Simulation summary

Calculations on the (110) face of monoclinic Cu(BF4)2 (C2/m, #12) (top layer F, then F and B) with r²SCAN+rVV10 yield a moment within spheres of topmost atoms (Cu) of 0.77 μB.
With r2SCAN, we obtain for the (10-10) face of hexagonal Sc6FeTe2 (P-62m, #189) (top layer Sc, then Te) a moment within spheres of topmost atoms (Fe) of 2.21 μB.
Calculations on the (110) face of cubic CeN (Fm-3m, #225) (top layer a half layer of CeN, then CeN) with r2SCAN yield a moment within spheres of topmost atoms (Ce) of 0.82 μB.
With r2SCAN, we obtain for the (001) surface of Cu3Ga2(SeO3)6 (P21/c) (ending in O (out of SeO) over half a plane of O, Se (out of SeO) and 2 O) a moment within spheres of topmost atoms (Cu) of 0.64 μB.
With r2SCAN, we obtain for the (001) face of orthorhombic NbMnP (Pnma, #62) (top layer Nb, then P) a moment within spheres of topmost atoms (Mn) of 3.20 μB.
Calculations on the (11-20) face of rhombohedral Ag6CoF12 (R-3, #148) (top layer Ag, then F) with r2SCAN yield a moment within spheres of topmost atoms (Ag) of 0.09 μB.
Calculations on the (010) surface of CoPO3F·3H2O (P-1) (ending in H over H and F) with r²SCAN+U+rVV10 yield a moment within spheres of topmost atoms (Co) of 2.65 μB.
With r²SCAN+U, we obtain for the (10-12) surface of MnSnVF6 (P-31c) (ending in 2 F over 2 F and MnV) a moment within spheres of topmost atoms (V) of 2.22 μB and a moment within spheres of topmost atoms (Mn) of 4.11 μB.
With r²SCAN+U, we obtain for the (100) face of LuTiO3 perovskite (top layer 2 O, then Lu) a moment within spheres of topmost atoms (Ti) of 0.55 μB.
Calculations on the (010) face of monoclinic Mn(SO4)2 (C2/m, #12) (top layer 2 O, then MnS2O4) with r²SCAN+U+rVV10 yield a moment within spheres of topmost atoms (Mn) of 2.75 μB.
Calculations on the (112) surface of Nb2CoSi2 (Immm) (ending in Si over Nb) with r2SCAN yield a moment within spheres of topmost atoms (Co) of 1.31 μB.
Calculations on the (010) face of orthorhombic AgNiF3 (Cmcm, #63) (top layer Ag, then 2 F) with r²SCAN+U yield a moment within spheres of topmost atoms (Ni) of 1.72 μB.